Simulation summary

Q: What does r2SCAN give for an H atom (of a hydroxyl; nearest O at 0.973 and 2.39 Å; its O has Ga at 1.90 Å (which has 5 O), Ga at 2.10 Å (6 O)) at interstitial H (charge +1; as a hydroxyl; nearest metals Ga at 2.3 Å, Ga at 2.6 Å, Ga at 2.7 Å, Ga at 2.7 Å and Ga at 2.9 Å) in amorphous Ga2O3 (remark: such values missed their lab check, which had only other elements; a learned potential made the glass)?
A: The ²H quadrupole coupling constant C_Q is 0.275 MHz and the quadrupole asymmetry parameter η is 0.07.

Task: estimate the transition-state theory on r2SCAN+rVV10 result for an individual Cr atom on the (110) surface of Al (remark: this method missed its lab check on barriers; the adatom is metastable, as it's lower once it enters or rearranges the surface).
Answer: single-path hopping rate in the second most favorable direction at 25 °C 1.1e-08 s⁻¹, single-path hopping rate in the second most favorable direction at 100 °C 0.00015 s⁻¹, single-path hopping rate in the second most favorable direction at 250 °C 8.4 s⁻¹ and single-path hopping rate in the second most favorable direction at 400 °C 3600 s⁻¹

Q: What does PBEsol give for the band of the symmetric Rh-F stretch of F bonded to three Rh (one mode per cell) at the reacting site before the step F* + H* → HF (earlier: HF dissociates at a bond to H) on bare (111)-oriented Rh (lateral cell size 1.0 nm²) (remark: such values missed their lab check in r2SCAN+rVV10)?
A: The harmonic normal-mode frequency is 359 1/cm.

Task: estimate the HSE06 result for B on C's site next to P on C's site in 4H-SiC [P63mc] (4H polytype, charge +1, spin 1/2, on the quasi-cubic site of C and the quasi-cubic site of C, about C1 symmetry, nucleus: B with 4 Si at 1.93 to 2.01 Å, part of the defect and with the most spin).
Answer: e²qQ/h for ¹¹B 2.05 MHz, η 0.29, local spin population from Voronoi analysis 0.333 electrons, s-projected spin magnetization within the atom's PAW sphere 0.010 electrons and integrated p spin density inside the atomic PAW sphere 0.190 electrons

Q: What does r2SCAN give for ZnO (P63mc) with Ge on 2.78% of the Zn sites (1.2×10²¹ cm⁻³) (periodic array of neutral dopants, at the undoped r2SCAN lattice, site symmetry 3m) (remark: not checked against measurements; another form is close in energy, and other methods may prefer it)?
A: The c-axis lattice strain upon cell relaxation is 0.450 %, the lattice strain perpendicular to the c axis upon cell relaxation is 0.177 %, the Δa/a per unit doping concentration is 2.28 Å³ and the calculated strain-induced band-gap shift (dopant lattice strain only) is -0.015 eV.

Q: What does r2SCAN give for the Va_O–Va_Zr pair in ordered Hf0.5Zr0.5O2 [Pc] (O site, 2 Hf + 1 Zr neighbours at a mean 2.11 Å, net moment 1 μB at charge +1 and 0 μB at charge 0, metastable form at charge 0) (remark: from an extrapolated curve; such barriers missed their lab check, and real ones can be far lower)?
A: The electron capture barrier from Marcus theory (initial charge state +1) is 1.10 eV.

Task: estimate the r2SCAN+rVV10 result for the band of the umbrella of GeH3 bonded to Si (2 modes per cell) at the reacting site after the step Ge2H6(g) → GeH3* + GeH3* (at the two atoms of one dimer (bare Si and bare Si)) on otherwise H-terminated Si0.5Ge0.5(001)-(2×1) (lateral cell size 2.5 nm²) (remark: the product may have lower forms).
Answer: minimum harmonic wavenumber among the band's modes 765 1/cm, ω_harm (highest mode of the band) 781 1/cm, harmonic IR band position for out-of-plane polarization 781 1/cm and harmonic vibrational frequency (E ∥ surface) 765 1/cm

Q: What does r2SCAN + T-matrix and Boltzmann transport give for Si_N in wurtzite aluminum nitride (q = +1, S = 2/2, without phonon–carrier scattering, n_def = 1×10²⁰ cm⁻³) (remark: this method missed its lab check on dopants that give free carriers; the defect's scattering is probably a little low; leaves out scattering by the defect's spin or reorientation)?
A: The average rate of phonon scattering by defects at 2 THz from bond-stiffness changes alone is 8.0 ns⁻¹, the average rate of phonon scattering by defects at 3 THz from bond-stiffness changes alone is 84 ns⁻¹, the average rate of phonon scattering by defects at 4 THz from bond-stiffness changes alone is 320 ns⁻¹, the average rate of phonon scattering by defects at 6 THz from bond-stiffness changes alone is 220 ns⁻¹, the average rate of phonon scattering by defects at 8 THz from bond-stiffness changes alone is 180 ns⁻¹ and the average rate of phonon scattering by defects at 12 THz from bond-stiffness changes alone is 180 ns⁻¹.